formula  symmetry  case  lab value  theory  remark  theoretical direct gap E_g,dir [eV]
Ca2MgS3  P-3m1  (11-20) surface, 9.7 Å film  -  r2SCAN  -  2.550
LiGaPb2O6(10-10) surface  #162  t_film = 9.3 Å  -  PBEsol  -  0.789
Ge2SeTe  Pmc21  sheet, 1 layer  -  r2SCAN+rVV10  -  1.036
BaSrNCl(11-20) surface  #160  t_film = 15.7 Å  -  r2SCAN  -  1.318
wurtzite MgS(11-20) surface  -  t_film = 6.0 Å  -  LDA  -  3.004
Ba2MgAs2(100) surface  #36  t_film = 6.8 Å  -  HSE12s  -  0.550
GaAl2As3  #31  -  -  HISS  -  2.283
MgCuP(11-20) surface  #186  t_film = 7.9 Å  -  HSE12s  -  1.731
CdTe  #59  -  CdTe (zincblende, F-43m): band gap = 1.4 eV  HSEsol+SOC  -  1.233
AlVO4  #63  -  -  HSE06  -  4.834
ullmannite-type IrSbSe  P213  -  -  HSE12  -  2.337
Tl2WCl4Br2(110) surface  #12  t_film = 11.4 Å  -  HSEsol  doubtful  0.564